| Formula | Space group | Method | Shear modulus [GPa] | Young's modulus [GPa] | expt. |
|---|---|---|---|---|---|
| α-ZrSi | Pnma, no. 62 | r2SCAN | 99 | 243 | - |
| Hf₁₅Ge₁₆Sb | Cm, no. 8 | PBEsol | 65 | 167 | - |
| AgMgInSe₃ | Cm, no. 8 | r²SCAN+rVV10 | 13 | 37 | - |
| o-Ni₄B₃ | - | PBEsol | 119 | 312 | - |
| BaAg₃Zn₂ | P6/mmm, no. 191 | r²SCAN+rVV10 | 24 | 65 | - |
| CoNi | R-3m, no. 166 | r2SCAN | 99 | 260 | CoNi (fcc, Fm-3m): shear modulus = 69.6 GPa, Young's modulus = 183.4 GPa (tensile test) |
| Sc₃Bi₂S | Immm, no. 71 | r2SCAN | 43 | 107 | - |
| YCl | R-3m, no. 166 | r2SCAN | 10 | 25 | - |
| CaAlB3O7 | Cmme | r2SCAN | 130 | 319 | - |
| VRuP₂ | P2₁/m, no. 11 | r2SCAN | 100 | 245 | - |
| TiAuAl | P6₃/mmc, no. 194 | r2SCAN | 63 | 164 | - |
| Ba₈Zn₇Pd(CO₃)₈F₁₆ | P-6, no. 174 | r2SCAN | 33 | 87 | - |
| NbBe₃ | R-3m, no. 166 | r2SCAN | 136 | 317 | - |
| HfTi4N6 | Cmcm | r2SCAN | 169 | 419 | - |
| Cu₂MgSiSe₃S | Pmn2₁, no. 31 | r²SCAN+rVV10 | 27 | 72 | - |
| LaIrIn₂ | Cmcm, no. 63 | r2SCAN | 27 | 74 | - |